* Ge₆S₃Se₂Te in #8, neutral antisite Te on the Se sublattice (TeSe) (site 2 of 2), 36-atom cell, from the pure elements: r2SCAN meta-GGA (remark: doubtful: it includes the strain energy of another functional's geometry) formation energy 0.6 eV